{"compound": "ordered AgTe0.5S1.5", "space_group": "Cc", "method": "DFT (r2SCAN)", "D_calc [g/cc]": 5.14, "decomposition energy ΔEd (compound minus competing phases) [meV/atom]": -15, "atomisation energy per atom [eV atom⁻¹]": 2.90}
{"compound": "Hg3KCs4F12", "space_group": "Im-3m", "method": "DFT (r2SCAN)", "D_calc [g/cc]": 5.84, "decomposition energy ΔEd (compound minus competing phases) [meV/atom]": -14, "atomisation energy per atom [eV atom⁻¹]": 3.07, "total density of states (TDOS) at EF [per eV per atom]": 0.30}
{"compound": "Sr2OTe", "space_group": "P4/nmm", "method": "r2SCAN+rVV10", "D_calc [g/cc]": 4.94, "decomposition energy ΔEd (compound minus competing phases) [meV/atom]": 1, "atomisation energy per atom [eV atom⁻¹]": 4.85}
{"compound": "KAs", "space_group": "P212121", "method": "DFT (r2SCAN)", "D_calc [g/cc]": 3.02, "decomposition energy ΔEd (compound minus competing phases) [meV/atom]": -24, "atomisation energy per atom [eV atom⁻¹]": 2.45}
{"compound": "Ti6AuIn", "space_group": "Pm-3", "method": "DFT (r2SCAN)", "D_calc [g/cc]": 7.24, "decomposition energy ΔEd (compound minus competing phases) [meV/atom]": 15, "atomisation energy per atom [eV atom⁻¹]": 4.52, "total density of states (TDOS) at EF [per eV per atom]": 0.93}
{"compound": "In2HgTe2", "space_group": "P21/m", "method": "DFT (r2SCAN)", "D_calc [g/cc]": 7.35, "decomposition energy ΔEd (compound minus competing phases) [meV/atom]": 108, "atomisation energy per atom [eV atom⁻¹]": 2.24, "total density of states (TDOS) at EF [per eV per atom]": 0.35}
{"compound": "LiYS2", "space_group": "R-3m", "method": "DFT (r2SCAN)", "D_calc [g/cc]": 3.25, "decomposition energy ΔEd (compound minus competing phases) [meV/atom]": -46, "atomisation energy per atom [eV atom⁻¹]": 5.02}
{"compound": "MgCu2SiS4", "space_group": "I-42m", "method": "r2SCAN+rVV10", "D_calc [g/cc]": 3.48, "atomisation energy per atom [eV atom⁻¹]": 4.24, "experimental value": "MgCu2SiS4 (phase not stated): density = 3.392 g/cm³ (X-ray density, orthorhombic)"}
{"compound": "Cd2Si2AsP3", "space_group": "C2", "method": "DFT (r2SCAN)", "D_calc [g/cc]": 4.26, "decomposition energy ΔEd (compound minus competing phases) [meV/atom]": 3, "atomisation energy per atom [eV atom⁻¹]": 3.33}
{"compound": "Al3Tb2Ge4", "space_group": "Cmce", "method": "DFT (r2SCAN)", "D_calc [g/cc]": 6.62, "decomposition energy ΔEd (compound minus competing phases) [meV/atom]": 56, "total density of states (TDOS) at EF [per eV per atom]": 0.23}
{"compound": "Cu2SnS3", "space_group": "Cc", "method": "DFT (r2SCAN)", "D_calc [g/cc]": 4.74, "decomposition energy ΔEd (compound minus competing phases) [meV/atom]": 19, "atomisation energy per atom [eV atom⁻¹]": 3.74, "total density of states (TDOS) at EF [per eV per atom]": 0.01, "experimental value": "density = 4.708 g/cm³ (monoclinic, X-ray density)"}
{"compound": "C2H4O2SeS", "space_group": "Pc", "method": "r2SCAN+D4", "D_calc [g/cc]": 2.46, "decomposition energy ΔEd (compound minus competing phases) [meV/atom]": 319}
{"compound": "CuZr2Ge4", "space_group": "Cmcm", "method": "DFT (r2SCAN)", "D_calc [g/cc]": 7.39, "decomposition energy ΔEd (compound minus competing phases) [meV/atom]": -7, "atomisation energy per atom [eV atom⁻¹]": 4.96, "total density of states (TDOS) at EF [per eV per atom]": 0.27}
{"compound": "Sc4SbS3", "space_group": "P63/mmc", "method": "DFT (r2SCAN)", "D_calc [g/cc]": 4.26, "decomposition energy ΔEd (compound minus competing phases) [meV/atom]": 38, "atomisation energy per atom [eV atom⁻¹]": 5.28, "total density of states (TDOS) at EF [per eV per atom]": 0.55}
{"compound": "Mg3NiO4", "space_group": "I4/mmm", "method": "r2SCAN+U", "D_calc [g/cc]": 4.39, "decomposition energy ΔEd (compound minus competing phases) [meV/atom]": -4}
{"compound": "RhNa4O4", "space_group": "I4/m", "method": "DFT (r2SCAN)", "D_calc [g/cc]": 3.63, "decomposition energy ΔEd (compound minus competing phases) [meV/atom]": 18, "atomisation energy per atom [eV atom⁻¹]": 3.72}
{"compound": "AlS", "space_group": "R3m", "method": "r2SCAN+rVV10", "D_calc [g/cc]": 2.25, "decomposition energy ΔEd (compound minus competing phases) [meV/atom]": 39, "atomisation energy per atom [eV atom⁻¹]": 4.42}
{"compound": "Ga2CdO4", "space_group": "Imma", "method": "DFT (r2SCAN)", "D_calc [g/cc]": 6.60, "atomisation energy per atom [eV atom⁻¹]": 4.33, "experimental value": "Ga2CdO4 (spinel, Fd-3m): density = 6.62 g/cm³ (X-ray density)"}
{"compound": "Ag2SiSe3", "space_group": "P21/c", "method": "DFT (r2SCAN)", "D_calc [g/cc]": 5.46, "decomposition energy ΔEd (compound minus competing phases) [meV/atom]": 18, "atomisation energy per atom [eV atom⁻¹]": 3.33}
{"compound": "Sc4TaN5", "space_group": "I4/m", "method": "DFT (r2SCAN)", "D_calc [g/cc]": 6.48, "decomposition energy ΔEd (compound minus competing phases) [meV/atom]": 25, "atomisation energy per atom [eV atom⁻¹]": 6.84, "total density of states (TDOS) at EF [per eV per atom]": 0.22}
{"compound": "SbSiSe", "space_group": "C2/m", "method": "r2SCAN+rVV10", "D_calc [g/cc]": 4.56, "decomposition energy ΔEd (compound minus competing phases) [meV/atom]": 96, "atomisation energy per atom [eV atom⁻¹]": 3.59}
{"compound": "AlSiSe", "space_group": "R-3m", "method": "DFT (r2SCAN)", "D_calc [g/cc]": 3.07, "decomposition energy ΔEd (compound minus competing phases) [meV/atom]": -25, "atomisation energy per atom [eV atom⁻¹]": 4.18}
{"compound": "Ba3Mo2O8", "space_group": "C2/c", "method": "DFT (r2SCAN)", "D_calc [g/cc]": 5.45, "decomposition energy ΔEd (compound minus competing phases) [meV/atom]": 79, "atomisation energy per atom [eV atom⁻¹]": 5.76}
{"compound": "sarcopside-type Fe3P2O8", "method": "r2SCAN+U", "D_calc [g/cc]": 3.91, "decomposition energy ΔEd (compound minus competing phases) [meV/atom]": -26, "experimental value": "density = 3.94 g/cm³ (sarcopside, calculated from X-ray cell)"}